crystal  case  functional  remark  vibrational frequency in the harmonic approximation [cm⁻¹]
corundum (Al<sub>2</sub>O<sub>3</sub>)  V<sub>O</sub>–C<sub>O</sub> complex, charge -1, C1 symmetry, local vibrational mode: the highest of 2  PBEsol at r2SCAN's lattice  its lab check passed, but had no case like this  1037